r²SCAN+rVV10 predicts that an F atom (bonded to 3 Mo of the surface) of the adsorbed product of the step WF6 → WF5* + F* on half-monolayer (2×1) phase of O in triply coordinated sites on Mo(110) (0.89 nm⁻² coverage) (remark: the product may have lower forms) has a minimum F–Mo bond distance to the substrate of 2.11 angstrom, a d<sub>max</sub>(F–Mo) to the surface of 2.29 angstrom and a height above the topmost non-hydrogen atom of the adsorbate-free surface of 0.3 angstrom.